Calculated properties

[DFT-PBEsol] Ca2MnO3 (Immm), uniaxial strain ε = +2.4% along [010]: magnetization M = 0.0 μB per atom
[DFT (r2SCAN)] CdBeSeTe (R3m): frequency of the lowest Γ-point optical mode (negative values denote imaginary frequencies) = 50.31 1/cm
[MN12-SX] Na6CrFeSi2C2O14 (Pm), +0.75% shear strain between [010] and [100] (remark: not the ground state): magnetization M = 0.3 μB per atom
[LAK] Ba2MgAg3Sn4 (P-4m2) (remark: doubtful: it includes the strain energy of another functional's geometry): formation enthalpy = -0.3 eV per atom
[DFT-PBEsol] Gd3NbO7 (C2221), +1.5% shear strain between [010] and [100]: magnetization M = 1.9 μB per atom
[vdW-DF-cx] MgZrPdZn (F-43m): mean atomic volume = 17 Å3/atom
[PBEsol+DMFT] Ti2CrCoPt2Al2 (Pmmm), uniaxial strain ε = -0.75% along [100]: largest screened d-shell local moment in the paramagnetic phase = 0.516 Bohr magnetons, maximum equal-time d-shell moment = 1.855 Bohr magnetons, quasiparticle mass renormalization = 1.555
[DFT (r2SCAN)] Sc2LiAgTe4 (Ima2): formation enthalpy = -1.1 eV per atom
[DFT (r2SCAN)] RbAlS2 (C2/c): mean atomic volume = 29 Å3/atom
[DFT-PBEsol] Fe6CdSi (R-3m), spin-restricted: average DOS within approximately ±0.2 eV of the Fermi level = 1.940 states/eV per atom, energy relative to the ferromagnetically initialized state = 249.4 meV per Fe atom
[hybrid DFT (HSE06)] perovskite YScO3: theoretical band gap E_g = 6.3 eV; vs experimental value: YScO3 (amorphous): band gap = 6.0 eV (film)
[B1WC] C26H16O2 (P2_1/c): theoretical minimum direct band gap = 2.683 eV
[hybrid DFT (HSE06)] LiAgTlAlS4 (I-4): theoretical minimum direct band gap = 2.299 eV
[hybrid DFT (HSE06)] Li2TaNbO6 (Imm2): theoretical band gap E_g = 4.1 eV
[SevenNet-l3i5+D3(BJ) (machine-learned potential)] Mg3Bi2S2Cl8 (C2/m): mean atomic volume = 25 Å3/atom
[SevenNet-l3i5 (machine-learned potential)] BaNbAs2 (P63/mmc): frequency of the lowest Γ-point optical mode (negative values denote imaginary frequencies) = 48.37 1/cm
[r²SCAN+rVV10+SOC] GeBi2S2Te2 (Imm2): mean atomic volume = 30 Å3/atom
[DFT (LDA)] Cu3AgAl3 (P1), P1 order with 42% unlike pairs: theoretical band gap E_g = 0.0 eV
[HSE03+SOC] BaIn6Sn2 (P4/mmm): theoretical band gap E_g = 0.0 eV
[MS2] Nb6GaPt (Pm-3): average DOS within approximately ±0.2 eV of the Fermi level = 1.460 states/eV per atom
[DFT-PBEsol] Rb2PdHg2Cl8 (C2/m): formation enthalpy = -1.1 eV per atom
[DFT (r2SCAN)] NiWAs2 (P6_3/mmc): theoretical band gap E_g = 0.0 eV
[PET-OMat-S (machine-learned potential)] La3Tl4Sn2 (C2/m): frequency of the lowest Γ-point optical mode (negative values denote imaginary frequencies) = 25.13 1/cm
[DFT (LDA)] NpCuPO (P4/nmm): average DOS within approximately ±0.2 eV of the Fermi level = 1.363 states/eV per atom, spin polarization around the Fermi energy = 95.72 %, maximum spin magnetic moment on a single atom = 3.134 Bohr magnetons